First-principles data

| formula | space group | functional | abs(m_spin) on Ni (SOC) [μ_B] | abs(m_spin) on Pd (SOC) [μ_B] | abs(m_spin) on Pt (SOC) [μ_B] | net spin moment with SOC [μB per formula unit] |
|---|---|---|---|---|---|---|
| Ni-Pd-Pt compound Ni4Pd3Pt | I4/mmm | DFT (r2SCAN) | 0.97 | 0.35 | 0.41 | 4.98 |